Q: What does HSE06 ΔSCF on r2SCAN+rVV10 geometries give for a C atom (in C9H17N2Zr; bonded to 3 H and N; 1.7 Å above the adsorbate-free surface's top heavy atom; one of 3 alike) of the adsorbed product of the step ZrCp(NMe2)3 → Zr(C5H5)(NMe2)2* + NMe2* on HfO2(-111) (monoclinic, clean surface) (coverage = 0.76/nm2) (remark: not checked against measurements; the product may have lower forms)?
A: The core-level C 1s binding-energy shift (relative to C bonded to 3 H and N in gaseous ZrCp(NMe2)3) is -0.07 eV.

Task: estimate the DD-r2SCAN result for zirconium on the silicon site neighboring germanium on the silicon site in alpha-quartz O2Si (μ_tot(q = 0) = 0 μB, μ_tot(q = -1) = 1 μB) (remark: the same atoms are lower as another defect; the pair isn't bound at some charges; one vibration describes it poorly; such values missed their lab check).
Answer: Huang Rhys factor (charge 0, from the geometry of charge -1) 160, effective phonon energy (charge 0, along the 0/-1 configuration coordinate) 20 meV, effective phonon energy (charge -1, along the 0/-1 configuration coordinate) 24 meV and emission width at 0 K (hole capture at charge -1) 0.67 eV